* tetragonal Ba₂IrO₄ (space group I4/mmm), -1% biaxial strain in the (001) plane: PET-OMat-S (machine-learned potential) E(ε) − E(0) 2.486 meV per atom, ⟨σ_∥⟩ (tension positive) -2.596 GPa
* NbAs (space group I41md), +1.12% shear strain between [001] and [110]: r2SCAN-L E(ε) − E(0) 0.529 meV per atom, shear stress component 0.859 GPa
* orthorhombic Ta₃Ru₃Pd₂ (space group Pmmm), -0.75% biaxial strain in the (100) plane: PET-OMat-S (machine-learned potential) E(ε) − E(0) 2.015 meV per atom, ⟨σ_∥⟩ (tension positive) -2.766 GPa
* hexagonal VRu₃ (space group P6₃/mmc), +3.6% shear strain between [0001] and [11-20]: PET-OMat-S (machine-learned potential) E(ε) − E(0) 4.715 meV per atom, shear stress component 3.246 GPa
* cubic NpCo₂ (space group Fd3̄m), +2.25% biaxial strain in the (001) plane: MACE-MPA-0 (machine-learned potential) E(ε) − E(0) 3.186 meV per atom, ⟨σ_∥⟩ (tension positive) 1.498 GPa
* orthorhombic Ni₅Al₆ (space group Immm), -1% biaxial strain in the (001) plane: EAM (force field) E(ε) − E(0) 2.234 meV per atom, ⟨σ_∥⟩ (tension positive) -2.990 GPa
* orthorhombic GdY₃Cu₂O₈ (space group Amm2), +1% uniaxial strain along [010]: CHGNet 0.3.0 (machine-learned potential) E(ε) − E(0) 0.977 meV per atom, stress along the uniaxial loading direction (positive for tension) 2.400 GPa
* monoclinic LaBiO₄ (space group C2/c), +1% uniaxial strain along [010], other dimensions held: PBEsol E(ε) − E(0) 0.554 meV per atom, stress along the uniaxial loading direction (positive for tension) 1.601 GPa